First-principles data

near-interface V_Si for HfO2/SiO2 on Si0.75Ge0.25(001) with the in-plane lattice constant of Si, 4.5 Å into the Si0.75Ge0.25 from interface 4, the lower (001) face of Si0.75Ge0.25 against SiO2, at a site bonded to 1 Ge + 3 Si; HSE06 (remark: one site in one model; one charge is only metastable; includes a wider rearrangement of the stack; not converged with the cell's size; this method missed its lab check); position of the vertical +2 → +1 level above the top of the valence band of Si0.75Ge0.25: -0.19 eV; E(q = +1, geometry of q = +2) − E(q = +1, relaxed geometry): 0.16 eV; ΔQ (+2/+1): 2.2 amu^½ Å
interstitial H near the SiO2/Si0.75Ge0.25(001) interface, with the Si0.75Ge0.25 strained to Si, 0.9 Å into the amorphous SiO2 from interface 2, bonded to 1 O at charge +1, bonded to 1 Si at charge -1; HSE06 (remark: one site in one model; its rebonding leaves an atom further out short of a bond; this method missed its lab check; includes rebonding); position of the vertical 0 → +1 level above the top of the valence band of Si0.75Ge0.25: -0.03 eV; E(q = +1, geometry of q = 0) − E(q = +1, relaxed geometry): 0.63 eV; ΔQ (+1/0): 7.4 amu^½ Å
Si vacancy near the pseudomorphic Si/Si0.75Ge0.25(001) interface, 7.6 Å into the Si0.75Ge0.25 from interface 1, at a site bonded to 1 Ge + 3 Si; HSE06 (remark: one site in one model; this method missed its lab check; includes rebonding); position of the vertical -1 → -2 level above the top of the valence band of Si0.75Ge0.25: 1.08 eV; E(q = -2, geometry of q = -1) − E(q = -2, relaxed geometry): 0.28 eV; position of the vertical -2 → -1 level above the top of the valence band of Si0.75Ge0.25: 0.51 eV; E(q = -1, geometry of q = -2) − E(q = -1, relaxed geometry): 0.30 eV; ΔQ (-1/-2): 8.0 amu^½ Å